First-principles data

r2SCAN predicts that Ge3Sn3Si2 (space group Cm) has a calculated lowest direct bandgap of 0.445 eV.

vdW-DF gives PbZrSi2O7 (space group C2) a calculated lowest direct bandgap of 3.894 eV.

DD-PBE0 predicts that the magnesium tin fluoride MgSnF6 (space group R-3) has a calculated lowest direct bandgap of 11.60 eV.

DD-r²SCANH predicts that thiourea (CH4N2S) (space group Pnma) (at 2 GPa) has a calculated lowest direct bandgap of 5.777 eV.

HSE06 gives LaAg2SbO2Se2 (space group P4mm) a calculated lowest direct bandgap of 0.971 eV.

HSE06+D3 gives Sb2Te3 (space group P-3m1) (+2% uniaxial strain along [1-100]) a calculated lowest direct bandgap of 0.539 eV, an E(ε) − E(0) of 2.279 meV atom⁻¹ and a uniaxial stress σ (positive in tension) of 1.120 GPa.

HSE06 predicts that the barium gold bismuth selenide BaAuBiSe3 (space group P21/m) has a calculated lowest direct bandgap of 1.425 eV.

HSE06 gives RaAgSCl (space group P4/nmm) a calculated lowest direct bandgap of 2.326 eV and a hole eff. mass (directional harmonic avg.) of 1.445 m_0.

r2SCAN predicts that Si5Ge3Sn2 (space group Cm) (+1.5% uniaxial strain along [001], other dimensions held) has a calculated lowest direct bandgap of 0.554 eV.

HSE06 predicts that SnGeP4Te8 (space group C2/m) has a calculated lowest direct bandgap of 0.338 eV.

r²SCAN+rVV10 predicts that C10O10Mn2 (space group C2/c) has a calculated lowest direct bandgap of 3.124 eV.

mBEEF predicts that the aluminum bismuth telluride AlBiTe (space group Pnma) has a calculated lowest direct bandgap of 1.333 eV.

r²SCAN+rVV10 predicts that PbBeSTe (space group I-4m2) has a calculated lowest direct bandgap of 1.263 eV.

r2SCAN gives Pb3SSeTe (space group Imm2) a calculated lowest direct bandgap of 0.625 eV.

PBEsol predicts that the potassium indium yttrium iodide K2InYI6 (space group R3) has a calculated lowest direct bandgap of 2.419 eV.

PBEsol predicts that the silver gold tin oxide AgAuSnO2 (space group C2/c) has a calculated lowest direct bandgap of 0.581 eV.

HSE06@PBE gives Mo4SSe3Te4 (space group Cm) (shear strain of +1.2% between the [010] and [100] directions) a calculated lowest direct bandgap of 1.367 eV.

r²SCAN+rVV10 gives the lead cadmium sulfide Pb3Cd2S5 (space group I4/mmm) a calculated lowest direct bandgap of 0.903 eV.

TASK predicts that the yttrium vanadium selenide YVSe4 (space group I41/a) has a calculated lowest direct bandgap of 0.595 eV.

r2SCAN gives Ca2H3Br (space group P-3m1) a calculated lowest direct bandgap of 2.534 eV.

HSE06 gives stannite Cu2ZnGeS4 (space group I-42m) (+2% uniaxial strain along [001]) a calculated lowest direct bandgap of 1.793 eV, a median energy of optical excitations of 6.887 eV, an E(ε) − E(0) of 1.412 meV atom⁻¹ and a uniaxial stress σ (positive in tension) of 1.134 GPa. Experiment gives unstrained Cu2ZnGeS4 (stannite, I-42m) a band gap of 2.25 eV (300 K, direct).

HSE06 gives SnCdSeTe (space group P63mc) (constrained to the SnZnSeTe lattice) a calculated lowest direct bandgap of 1.152 eV and a hole eff. mass (directional harmonic avg.) of 0.339 m_0.

DD-r²SCANH gives C6H7FO3 (space group P1) (at 2 GPa) a calculated lowest direct bandgap of 9.284 eV.

QSGW gives H2Cd2O3 (space group P-3m1) a calculated lowest direct bandgap of 3.156 eV.